1. amorphous SiO2 with 4.1 OH per nm², reaction O-H* + Si3H8 → O-SiH2(SiH3)* + SiH4 (first ligand exchange), 1.45 nm² cell: HSE06-D3(BJ)//r²SCAN+rVV10 with a ωB97M-V cluster correction (remark: not checked against measurements; one patch of a glass that a learned potential made) E(pre-reaction complex) − E(surface) − E(gas-phase reactant) -0.83 eV, reaction energy with reactants and products at infinite separation -1.33 eV, energy of the adsorbed products relative to the separated reactants, prior to desorption -1.51 eV, desorption energy of the gas-phase product 0.18 eV
2. Si(100)-(2×1):H with one H per dimer atom, etch step Br2(g) → Br (on a further Si) + Br (on a further Si), with the surface's Si-Si parted, and Si-H formed (the first reaction of Br2 near the Si-Si back bond of (*Si)SiBr3; once the site has reacted with 2 HBr), 1.18 nm² supercell: rev-vdW-DF2//r²SCAN+rVV10 (remark: not checked against measurements) E_ads = E(surface + reactant) − E(surface) − E(reactant) -0.41 eV, product energy minus the sum of the isolated reactant energies -0.75 eV